Simulation summary

Crystal; System; Theory; Remark; Quadrupole coupling C_Q of ¹⁷O [MHz]; Field-gradient asymmetry η
amorphous InGaZnO4; "O atom (of a hydroxyl; neighbours Ga at 2.11 Å (which has 5 O), Zn at 2.11 Å (6 O), In at 2.19 Å (5 O); H at 0.969 Å; 0.97 Å from the defect) at interstitial H (charge +1; as a hydroxyl; nearest metals Ga at 2.6 Å, In at 2.6 Å, Zn at 2.6 Å, Zn at 2.9 Å and Ga at 3.2 Å)"; LAK on r2SCAN geometries; "such values missed their lab check; a learned potential made the glass; includes a lasting rearrangement of the glass"; -6.06; 0.43